First-principles data

When a slab model of the (001) surface of HfZr2Rh3 (about 15 Å thick (on the ordered crystal's own axes), with Co for the outermost Rh) is calculated with OFR2, the electron work function is 3.7 eV.

When the (0 0 1) surface plane of Hf2ZrCN2 (#71) (9.7 Å film) is calculated with optB88-vdW, the electron work function is 3.3 eV.